Calculated properties

Compound, System, Theory, Remark, Result
the reaction Ir(cod)(Cp)* → Ir(Cp)* + cod* on Ir(211) precovered with 1.6 (Cp) per nm², "1.82 nm² cell, cod: 1,5-cyclooctadiene", optB88-vdW//rev-vdW-DF2, "the same calculation in rev-vdW-DF2 missed its lab check on clean surfaces' barriers; the barrier may be far too high, as the path may not begin at the reactant's lowest pose; the path may rise further; any barrier to entering the layer is left out; only an estimate, as no saddle converged", TS energy vs. gas-phase reactant -0.34 eV
amorphous In-Ga-Zn-O (In:Ga:Zn = 1:3:6), "Zn atom (bonded to 4 O; 2.37 Å from the defect) at interstitial H (charge +1; as a hydroxyl; nearest metals Zn at 2.3 Å, Zn at 2.4 Å, Ga at 2.5 Å, Zn at 2.6 Å and Ga at 2.7 Å)", LAK on r2SCAN geometries, such values missed their lab check; a learned potential made the glass, nuclear quadrupole coupling constant C_Q of ⁶⁷Zn -17.2 MHz
surface step SiFCH3* → CH3* + SiF* on molybdenum/silicon-terminated tetragonal MoSi2(110), -, harmonic transition-state theory on optB88-vdW//rev-vdW-DF2, the same calculation in rev-vdW-DF2 missed its lab check on barriers, "log10 kf(200 °C) in s⁻¹ 4.1; log10 kf(300 °C) in s⁻¹ 5.4; log10 kf(400 °C) in s⁻¹ 6.4; lg(k_rev/s⁻¹) at 300 °C, site-normalised, unit coverages 9.9"
α-cristobalite SiO2(101) at a single-silanol coverage of 4.9 groups/nm², "etch step (*O)SiCl3 + Cl2(g) → *OCl + SiCl4(g) (Cl2 breaking the last Si-O back bond; once the site has reacted with 2 HCl), 1.63 nm² cell", transition-state theory on HSE06-D3(BJ)//r2SCAN+rVV10 with a CCSD(T) cluster correction, r2SCAN+rVV10 missed its lab check on barriers; a lower path may exist, common logarithm of the rate in s⁻¹ per empty site for crossing the barrier from the gas at 1 Torr and 25 °C -51.5; common logarithm of the rate in s⁻¹ per empty site for crossing the barrier from the gas at 1 Torr and 250 °C -28.6; common logarithm of the rate in s⁻¹ per empty site for crossing the barrier from the gas at 1 Torr and 600 °C -16.3; log base 10 of the per-second reaction rate constant of the adsorbed species at 25 °C -46.1; log base 10 of the per-second reaction rate constant of the adsorbed species at 250 °C -21.5; log base 10 of the per-second reaction rate constant of the adsorbed species at 600 °C -8.5